Calculated properties

compound; system; method; remark; result
borophosphosilicate glass with three B and two P to 14 Si (modelled as Si28B6P4O75); reaction B-O + H2S → B-SH + H-O of one molecule with one B-O bond, at one 1.38 Å bond picked as typical, with the attacked B bonded to 3 O, and the leaving O to 1 B and 1 P at an angle of 142° to the bond, at the transition state; r2SCAN+rVV10; the glass is a bond-switching model; "Bader charge of the attacked B 2.28 e; Bader charge of the leaving O -1.47 e; Bader charge of the molecule's S -0.42 e; Bader charge of the transferred H 0.50 e"
amorphous SiBCN network in which 8% of the atoms are hydrogen (simulation cell Si28B24N54C8H10); reaction B-N + CH3OH → B-OCH3 + H-N of one molecule with one B-N bond, at one 1.43 Å bond picked as typical, with the attacked B bonded to 2 N and 1 C, and the leaving N to 2 B and 1 Si at angles of 107° and 120° to the bond, in the product; r2SCAN+rVV10; "the glass is a bond-switching model; other bonds change too; the attacked bond doesn't fully break"; "Bader charge of the attacked B 2.18 e; Bader charge of the leaving N -1.95 e; Bader charge of the molecule's O -1.40 e; Bader charge of the transferred H 0.43 e"